We ran r²SCAN on Ac2LiS6Sb in P2_1/c and found that its mean Bader basin volume (Li) is 3.6 Å³, its mean Bader basin volume (Ac) is 24.2 Å³, its mean Bader basin volume (Sb) is 14.5 Å³ and its mean Bader basin volume (S) is 28.4 Å³. When Al3InLa2Zn4 in P-4m2 is calculated with r²SCAN, the mean Bader basin volume (La) is 23.6 Å³, the mean Bader basin volume (Zn) is 22.0 Å³, the mean Bader basin volume (In) is 24.2 Å³ and the mean Bader basin volume (Al) is 15.6 Å³. When ErAu2 in I4/mmm is calculated with r²SCAN, the mean Bader basin volume (Er) is 14.4 Å³ and the mean Bader basin volume (Au) is 23.1 Å³. When PPt8Sr2 in Amm2 is calculated with r²SCAN, the mean Bader basin volume (Sr) is 16.6 Å³, the mean Bader basin volume (Pt) is 19.8 Å³ and the mean Bader basin volume (P) is 13.1 Å³. We ran r²SCAN on InNbO3 in R-3 and found that its mean Bader basin volume (In) is 31.9 Å³, its mean Bader basin volume (Nb) is 9.2 Å³ and its mean Bader basin volume (O) is 15.2 Å³. When InPt4Ti3 in Pmma is calculated with r²SCAN, the mean Bader basin volume (Ti) is 9.9 Å³, the mean Bader basin volume (Pt) is 20.8 Å³ and the mean Bader basin volume (In) is 14.6 Å³. When Ti4BiSb in I4mm is calculated with r²SCAN, the mean Bader basin volume (Ti) is 13.9 Å³, the mean Bader basin volume (Bi) is 32.6 Å³ and the mean Bader basin volume (Sb) is 31.4 Å³. When TaCoIrZn in F-43m is calculated with r²SCAN, the mean Bader basin volume (Ta) is 12.7 Å³, the mean Bader basin volume (Co) is 12.3 Å³, the mean Bader basin volume (Ir) is 20.3 Å³ and the mean Bader basin volume (Zn) is 11.0 Å³. When C7H6N4O4 in P-1 is calculated with r2SCAN+rVV10, the mean Bader basin volume (C) is 9.5 Å³, the mean Bader basin volume (H) is 4.4 Å³, the mean Bader basin volume (O) is 15.1 Å³ and the mean Bader basin volume (N) is 10.6 Å³. When LaPd4Sn2Y in R-3m is calculated with r²SCAN, the mean Bader basin volume (La) is 21.7 Å³, the mean Bader basin volume (Y) is 14.5 Å³, the mean Bader basin volume (Pd) is 21.8 Å³ and the mean Bader basin volume (Sn) is 22.3 Å³. When La7Ni2S2 in Imm2 is calculated with r²SCAN, the mean Bader basin volume (La) is 27.5 Å³, the mean Bader basin volume (Ni) is 26.4 Å³ and the mean Bader basin volume (S) is 28.1 Å³. When Nb2Si6Ta in C222 is calculated with r²SCAN, the mean Bader basin volume (Ta) is 14.0 Å³, the mean Bader basin volume (Nb) is 13.6 Å³ and the mean Bader basin volume (Si) is 14.9 Å³.